Calculated properties

With HSE06 ΔSCF on r²SCAN+rVV10 geometries, we obtain for a C atom (bonded to 2 H, O and C; C-O 1.45 Å, C-C 1.51 Å; one of 2 alike) of intact adsorbed Si(OEt)4 on clean β-Si3N4(0001) surface (coverage 0.67 per nm²) (remark: its lab check passed, but had no case like this; the surface is metastable, as it has a lower form; partly dissociated, with a bond stretched by over 18%) a core-level C 1s binding energy (from the vacuum level of the adsorbate-free surface, calibrated to one measured line) of 292.10 eV.
With r²SCAN ΔSCF on r²SCAN+rVV10 geometries, we obtain for a C atom (bonded to 3 H and Si; one of 5 alike) of intact adsorbed SiMe3(NHSiMe3) on fluorinated monoclinic HfO2(001), with 7.6 bridging F per nm² (coverage 0.95 per nm²) (remark: its lab check passed, but had no case like this; one of several forms of this termination; the surface is metastable, as it has a lower form) a core-level C 1s binding energy (from the vacuum level of the adsorbate-free surface, calibrated to one measured line) of 289.71 eV.
With PBEsol ΔSCF on r²SCAN+rVV10 geometries, we obtain for a C atom (in CH3; bonded to 3 H, and to Al of the surface) of reacted GaMe3 (split into C2H6Ga (on Al and F) and CH3 (on Al)) on AlN(0001) surface with three F atoms per four surface Al atoms (coverage 1.00 per nm²) (remark: its lab check passed, but had no case like this; the slab has an unscreened polarization field; the slab's own field lowers the top's lines by roughly 0.55 eV against the substrate's; other products may be lower) a core-level C 1s binding energy (from the vacuum level of the adsorbate-free surface, calibrated to one measured line) of 288.62 eV.
Calculations on a C atom (in C4H10Al; bonded to 2 H, C and Al; C-C 1.54 Å, C-Al 1.97 Å) of reacted AlEt3 (split into C4H10Al (on O) and C2H5 (on Zn)) on hydroxylated (0001) surface of wurtzite ZnO with 5.6 bridging OH groups per nm² (coverage 0.92 per nm²) with r²SCAN ΔSCF on r²SCAN+rVV10 geometries (remark: its lab check passed, but had no case like this; the slab has an unscreened polarization field; the slab's own field lowers the top's lines by roughly 0.2 eV against the substrate's; other products may be lower) yield a core-level C 1s binding energy (from the vacuum level of the adsorbate-free surface, calibrated to one measured line) of 286.69 eV.
Calculations on a C atom (bonded to 2 H and 2 C) of intact adsorbed Si(nPr)(OMe)3 on hydroxylated m-ZrO2(-111) slab with 4.5 bridge-bonded OH per nm² of surface (coverage 0.75 per nm²) with PBEsol ΔSCF on r²SCAN+rVV10 geometries (remark: its lab check passed, but had no case like this; a bond of the surface opens) yield a core-level C 1s binding energy (from the vacuum level of the adsorbate-free surface, calibrated to one measured line) of 290.22 eV.
Calculations on a C atom (in a molecule with no bond to the surface; bonded to 3 H and N; one of 6 alike) of intact adsorbed HfCp(NMe2)3 on α-cristobalite SiO2(101) with 2.4 OSiMe3 and 2.4 OH per nm² (coverage 0.61 per nm²) with HSE06 ΔSCF on r²SCAN+rVV10 geometries (remark: its lab check passed, but had no case like this; one of several forms of this termination) yield a core-level C 1s binding energy (from the vacuum level of the adsorbate-free surface, calibrated to one measured line) of 290.03 eV.
With PBEsol ΔSCF on r²SCAN+rVV10 geometries, we obtain for a C atom (in a molecule with no bond to the surface; bonded to 2 H and 2 C) of intact adsorbed Si(nPr)Cl3 on bare Cu(111) (coverage 1.14 per nm²) (remark: its lab check passed, but had no case like this; at best metastable, as a reacted form is lower) a core-level C 1s binding energy (from the Fermi level, calibrated to one measured line) of 284.93 eV.
Calculations on a C atom (in C8H20N2Si; bonded to 3 C and N; C-C 1.52 to 1.53 Å, C-N 1.52 Å) of reacted SiH2(NHtBu)2 (split into C8H20N2Si (on O and Ru) and 2 × H (on Ru)) on Ru(0001) slab with an ordered (2×2) overlayer of O adatoms in threefold hcp positions (¼ monolayer) (coverage 0.57 per nm²) with RPBE ΔSCF on r²SCAN+rVV10 geometries (remark: its lab check passed, but had no case like this; other products may be lower) yield a core-level C 1s binding energy (from the Fermi level, calibrated to one measured line) of 285.92 eV.
Calculations on a C atom (in C4H10AlO; bonded to 3 H and C; 1.4 Å above the adsorbate-free surface's top heavy atom) of the adsorbed product of the step O-H* + AlMe2(OiPr) → O-AlMe(OiPr)* + CH4 on chlorinated (0001) surface of α-Al2O3 carrying 5.1 terminal (singly bonded) Cl and 5.1 bridging OH per nm² (coverage 0.73 per nm²) with HSE06 ΔSCF on r²SCAN+rVV10 geometries (remark: its lab check passed, but had no case like this; the product may have lower forms) yield a core-level C 1s binding energy (from the vacuum level of the adsorbate-free surface, calibrated to one measured line) of 290.84 eV.
Calculations on a C atom (bonded to 2 F and C, and to Ge of the surface) of intact adsorbed hexafluorobutadiene on (100)-oriented Si0.5Ge0.5 with a bare surface (tilted dimers, p(2×2) superstructure) (coverage 0.82 per nm²) with r²SCAN ΔSCF on r²SCAN+rVV10 geometries (remark: its lab check passed, but had no case like this; one random arrangement of the alloy) yield a core-level C 1s binding energy (from the vacuum level of the adsorbate-free surface, calibrated to one measured line) of 293.55 eV.
With r²SCAN ΔSCF on r²SCAN+rVV10 geometries, we obtain for a C atom (bonded to H, O and 2 C) of intact adsorbed iPrOH on pristine aluminum (111) substrate (coverage 0.91 per nm²) (remark: its lab check passed, but had no case like this; the hole is probably overscreened in this small cell) a core-level C 1s binding energy (from the Fermi level, calibrated to one measured line) of 287.46 eV.
With PBEsol ΔSCF on r²SCAN+rVV10 geometries, we obtain for a C atom (in C2H4O; bonded to 3 H and C) of reacted MeCHO (turned into C2H5O2 (with OH from the slab, on Ti)) on hydroxylated anatase TiO2(001), with 4.7 terminal OH per nm² (coverage 0.78 per nm²) (remark: the real surface's full reconstruction is left out; other products may be lower) a core-level C 1s binding energy (from the vacuum level of the adsorbate-free surface, calibrated to one measured line) of 290.11 eV.